Computed values

MACE-MPA-0+D3(BJ) (machine-learned potential) predicts that Al3 As2 In3 P4 in No. 8 has an average volume per atom of 23.7 Å³ per atom.
RPBE gives a CaF2-type CoSi$_{2}$(1 1 1) slab (9.2 Å film) (remark: doubtful: it includes the strain energy of another functional's geometry) an E$_{surf}$ of 1.34 J/m².
PBE gives the Si$_{Al}$ defect (4-fold site) in Al2 N1 P1 in No. 160 (1 in 26) a unit-cell parameter a of 3.476 Å, a c of 17.44 Å, an average distance from the dopant atom to the nearest neighboring atom of 1.807 Å and a volume change per atom of -0.612 %.
BLYP gives the Fe$_{Ir}$ defect in Ir1 O2 in No. 136 (1 in 8) a density of states N(E) averaged over approximately E$_{F}$ ± 0.4 eV of 0.547 states/eV per atom, a spin polarisation in the vicinity of the Fermi level of 4.58 %, a total spin magnetic moment of the cell of 3.895 μB and a maximum site-projected spin moment of 3.411 μB.
PBEsol predicts that an As1 Ga1(1 1 0) slab (16.1 Å film) has a mean nearest-neighbour distance of 2.453 Å, a geometric slab thickness excluding atomic radii of 14.58 Å and a min. internuclear distance of 2.435 Å.
HSE06 gives Cd1 O2 Zn1 in No. 156 a computed E$_{g}$ of 1.43 eV.
LDA predicts that an Ir(1 1 1) slab (8.9 Å film) has a density of states N(E) averaged over approximately E$_{F}$ ± 0.2 eV of 1.050 states/eV per atom.
LDA+U predicts that the O$_{i}^{×}$ defect in Hf1 Te4 Ti1 in No. 164 (24-atom cell) has a density of states N(E) averaged over approximately E$_{F}$ ± 0.4 eV of 0.344 states/eV per atom.